According to HISS, interstitial O near the interface of amorphous HfO2 on amorphous InGaZnO4 (1.1 Å into the amorphous InGaZnO4 from interface 1, bonded to 1 Hf + 1 O + 1 Zn at charge +2, bonded to 2 In + 1 Zn at charge -2, Fermi level at the VBM of amorphous InGaZnO4, against O2 molecules) (remark: one site in one model; includes a wider rearrangement of the stack; not checked against measurements) has a formation energy (charge +1) of -0.90 eV.